Within r²SCAN+rVV10, monoclinic AlSHSe (Cm) is found to have a m*_e (∥ layers) of 0.30 m_e, an electron effective mass for density of states calculations of 1.1 m_e, an effective conduction band density of states (300 K) of 2.9e+19 cm^-3, a spacing of the two lowest CBs of 1.24 eV, an effective mass of holes of 1.1 m_e and a hole effective mass parallel to the layers of 0.77 m_e.